Calculated properties

compound; space group; functional; remark; result
CuZn3InS5; P1; r2SCAN with spin–orbit coupling; The undoped crystal's own electrons and holes change the coefficient by 10 μV/K or more up to 10¹⁸ per cm³ at 900 K, and the second set's often at heavier doping and lower temperature too. Those values hang on the gap, and on giving electrons and holes the same relaxation time. r2SCAN usually makes a gap too narrow. HSE06 gives these bands a gap of 2.18 eV; intrinsic Seebeck coefficient at 900 K -650 uV/K
eta-Ti3NiAl2N; -; r2SCAN; -; "phonon cutoff frequency 549 cm⁻¹; average phonon frequency 301 cm⁻¹; Debye temp. (from avg. phonon frequency) 577 K; width of the widest forbidden frequency range between phonon bands 43 cm⁻¹; E_ZPE 56.0 meV atom⁻¹; heat capacity per unit mass at constant volume and 298 K 0.536 J/g·K"